First-principles data

Compound, Symmetry, System, Theory, Remark, Result, measured
Zn2W3O8, P2_13, "temperature: 300, grain: 50", "Boltzmann equation in PET-MAD, on a structure that the potential relaxed and DFT didn't", -, "isotropic average of the lattice thermal conductivity κl at 300 K from MLP-based BTE calculations 6.55 W/m-K; lattice thermal conductivity along the most conductive direction at 300 K from the Boltzmann transport equation with a machine-learned potential 6.55 W/m-K; smallest eigenvalue of κ_lat (ML potential, phonon BTE, T = 300 K) 6.55 W/m-K; anisotropy factor κ_lat(max)/κ_lat(min) at T = 300 K from the BTE with MLIP force constants 1.00; MLIP-BTE average κ_lat at 300 K with no isotope scattering 6.59 W/m-K; average phonon linewidth-to-frequency ratio at 300 K from the Boltzmann transport equation with a machine-learned interatomic potential 1.20 %", -
ScPtAl, Pnma, (201) surface, r2SCAN, -, surface energy 1.63 J/m^2, -
Tl4MgTe7, P-42_1m, -, r2SCAN+rVV10, -, net magnetization 0.00 Bohr magnetons per atom, -
Nb6InSi, F4_132, -, "r2SCAN, harmonic", -, "lowest Γ-point optical phonon frequency (r2SCAN, negative if imaginary) 99 cm⁻¹; highest zone-centre mode frequency from r²SCAN, neglecting LO–TO splitting 297 cm⁻¹; DFT (r2SCAN) frequency of the lowest-lying period-doubling lattice mode (imaginary taken as negative) 67 cm⁻¹; maximum phonon frequency (r2SCAN) 297 cm⁻¹; average phonon frequency (r2SCAN) 162 cm⁻¹; r2SCAN ratio of the top to the bottom of the first phonon gap (1 if gapless) 1.33", -
GaSbO4, Cmmm, -, HSE06, -, theoretical lowest direct bandgap 2.99 eV, -
RbLi2I2Br, Pnma, -, "r2SCAN+rVV10, at 0 K, by one route", -, spontaneous polarisation 0 μC cm⁻², -
Al4O3(AsO4)2, P-1, -, r2SCAN+D4, -, ρ 3.20 g cm⁻³; formation energy ΔEcp relative to the most competing phases 74 meV per atom, -
IrPdIn2, P4/mmm, -, "Meep, on r2SCAN+rVV10", -, dense-line contrast of the mask 95.5 %; reticle-induced offset in best focus between two pitches 5.7 nm, -
Cu7AgP16, P1, temperature: 300, Boltzmann equation in r2SCAN, -, "average κL at 300 K (BTE, r2SCAN) 0.72 W/m-K; lattice thermal conductivity along the least conductive direction at 300 K (BTE, r2SCAN) 0.59 W/m-K; lattice thermal conductivity anisotropy ratio κ_max/κ_min at 300 K (BTE, r2SCAN) 1.58; average frequency-normalised phonon linewidth at 300 K (Boltzmann transport, r2SCAN) 5.00 %; Wigner coherence term as a fraction of the total lattice thermal conductivity at 300 K (r2SCAN, Boltzmann transport) 37.00 %", -
CsSrI3, Cmcm, -, r2SCAN, -, electron DOS mass 0.72 m0; hole density-of-states effective mass 2.76 m0; minimum energy separation to the next conduction band for states near the CBM 0.15 eV; electron effective mass in the lightest direction 0.37 m0; m*e along the heaviest axis 1.47 m0; abs(Ec↑ − Ec↓) 0.00 eV, -
Hf3Se, Cmcm, -, r2SCAN, -, bulk modulus B0 128 GPa, -
CaPb2SnTe4, R-3m, "temperature: 900, bands: hse06, carriers: electrons, doping: 19", "AMSET without the carriers' screening of phonons (r2SCAN's bands fitted to HSE06's, with spin-orbit coupling)", -, "n-type Seebeck coefficient S (10¹⁹ cm⁻³, 900 K, AMSET) -223 μV K⁻¹; maximum n-type power factor at 900 K (AMSET) 4.7 μW/(cm K²); maximum n-type power factor along the best axis at 900 K (AMSET) 4.2 μW/(cm K²); ratio of the maximum n-type power factor along the best axis to the worst-axis power factor at the same carrier concentration (AMSET, 900 K) 12.6; zT_max (n-type, 900 K, assumed κ_lat) 0.23", -
Ag3Sn2Ge3P6, I-43m, temperature: 300, Boltzmann equation in r2SCAN+rVV10, -, "average frequency-normalised phonon linewidth at 300 K (Boltzmann transport, r2SCAN) 2.34 %", -
beta-Sr2SiO4, -, -, r2SCAN, -, formation energy -3.30 eV atom⁻¹, formation enthalpy -2329 kJ/mol (monoclinic)
Mg4NiO5, R-3m, temperature: 300, PBEsol, without scattering by spins, "phonon thermal conductivity κph in the best heat-conducting direction at 300 K (Boltzmann transport, PBEsol functional) 22.60 W/m-K; κl,avg (300 K, isotopically pure, BTE, PBEsol) 20.22 W/m-K; κL along a at 300 K (PBEsol, phonon BTE) 22.60 W/m-K; PBEsol phonon thermal conductivity in the b direction at 300 K from Boltzmann transport theory 22.60 W/m-K; κL along the c axis at 300 K from the phonon BTE with PBEsol 11.28 W/m-K", -
CaCu2Si2, I4/mmm, spin-orbit: if heavy, "phonons alone in r2SCAN, at 300 K", -, phonon-limited electrical resistivity at 300 K 8.52 micro-ohm cm; conduction-electron mean free path at 300 K calculated with r2SCAN plus any correction for spin-orbit interaction 14.9 nm, -